Computed values

| compound | symmetry | case | functional | remark | net spin moment [μB/atom] |
|---|---|---|---|---|---|
| cubic TiCo₂Mn | Fm3̄m, #225 | (110) facet, thickness t = 4.0 Å | revPBE | doubtful | 0.92 |
| Fe₃Co | - | film with its surfaces parallel to the (010) planes, slab thickness ca. 8 Å, Miller indices {110} in the underlying cubic lattice, Cu substitution at the outermost Co positions | DFT (PBE) | - | 2.17 |
| rhombohedral ReAg₂Cl₆ | R3̄, #148 | - | DFT-LDA | - | 0.33 |
| cubic VPtSi | F4̄3m, #216 | (110) facet, thickness t = 4.1 Å | DFT (PBEsol) | - | 0.34 |
| FePd | P63/mmc | (10-10) surface, 9.3 Å film | DFT-LDA | - | 1.61 |
| Fe₂Co₅ | - | film with its surfaces parallel to the (100) planes, t_film ≈ 8 Å, surface ∥ parent {310}_cubic | RPBE | - | 2.04 |
| iron (Fe) | - | film with its surfaces parallel to the (111) planes, thickness t ≈ 10 Å | DFT (PBE) | - | 0.99 |
| MgCuO3 | R-3 | (0001) surface, 18.2 Å film | DFT (PBE) | - | 0.20 |
| monoclinic Fe₃Ni₂ | C2/m, #12 | (001) facet, thickness t = 11.0 Å | DFT (PBE) | - | 1.87 |
| rutile CrO2 | P42/mnm | (001) surface, 5.8 Å film | DFT-LDA | - | 0.67 |
| orthorhombic CdMnZnTe₃ | Imm2, #44 | (010) facet, thickness t = 8.8 Å | DFT (PBEsol) | - | 0.83 |
| tetragonal CoNiAl₂ | P4/mmm, #123 | - | DFT (PBE) | - | 0.13 |